Simulation summary

Q: What does HSE06 (partly with r2SCAN force constants) + T-matrix and Boltzmann transport give for substitutional F (FC) in carbon (Fd-3m) (charge -1, 2 unpaired electrons, no free-carrier scattering, 1e20 defects/cm³) (remark: the same calculation in r2SCAN missed its lab check on dopants that give free carriers; leaves out scattering by the defect's spin or reorientation; from a small supercell, whose images affect the defect strongly)?
A: The mean phonon-defect scattering rate (4 THz) is 0.71 ns⁻¹, the mean phonon-defect scattering rate (6 THz) is 12 ns⁻¹, the mean phonon-defect scattering rate (8 THz) is 130 ns⁻¹, the mean phonon-defect scattering rate (12 THz) is 160 ns⁻¹, the mean phonon-defect scattering rate (16 THz) is 130 ns⁻¹ and the mean phonon-defect scattering rate (24 THz) is 120 ns⁻¹.

Q: What does PBEsol (partly with r2SCAN force constants) + T-matrix and Boltzmann transport give for Er substituting for Mg (ErMg) in rock-salt magnesium oxide (charge +1, no free-carrier scattering, 1e20 defects/cm³) (remark: the same calculation in r2SCAN missed its lab check on dopants that give free carriers; the defect's scattering is probably a little low)?
A: The mean phonon-defect scattering rate (2 THz) is 5.2 ns⁻¹, the mean phonon-defect scattering rate (3 THz) is 76 ns⁻¹, the mean phonon-defect scattering rate (4 THz) is 440 ns⁻¹, the mean phonon-defect scattering rate (6 THz) is 88 ns⁻¹, the mean phonon-defect scattering rate (8 THz) is 83 ns⁻¹ and the mean phonon-defect scattering rate (12 THz) is 180 ns⁻¹.

Q: What does HSE06 (partly with r2SCAN force constants) + T-matrix and Boltzmann transport give for Gd on C's site in 3C-SiC (F-43m) (charge +3, Gd relaxed off the site, no free-carrier scattering, 1e20 defects/cm³) (remark: the same calculation in r2SCAN missed its lab check on dopants that give free carriers; the defect's scattering is probably a little low; from a small supercell, whose images affect the defect strongly)?
A: The mean phonon-defect scattering rate (2 THz) is 310 ns⁻¹, the mean phonon-defect scattering rate (3 THz) is 91 ns⁻¹, the mean phonon-defect scattering rate (4 THz) is 300 ns⁻¹, the mean phonon-defect scattering rate (6 THz) is 110 ns⁻¹, the mean phonon-defect scattering rate (8 THz) is 230 ns⁻¹ and the mean phonon-defect scattering rate (12 THz) is 190 ns⁻¹.

Task: estimate the r2SCAN + T-matrix and Boltzmann transport result for a Ni interstitial defect (Ni_i) in wurtzite aluminum nitride (charge +2, 2 unpaired electrons, no free-carrier scattering, 1e20 defects/cm³) (remark: this method missed its lab check on dopants that give free carriers; the defect's scattering is probably a little low; leaves out scattering by the defect's spin or reorientation).
Answer: mean phonon-defect scattering rate (2 THz) 0.75 ns⁻¹, mean phonon-defect scattering rate (3 THz) 4.9 ns⁻¹, mean phonon-defect scattering rate (4 THz) 22 ns⁻¹, mean phonon-defect scattering rate (6 THz) 180 ns⁻¹, mean phonon-defect scattering rate (8 THz) 120 ns⁻¹ and mean phonon-defect scattering rate (12 THz) 150 ns⁻¹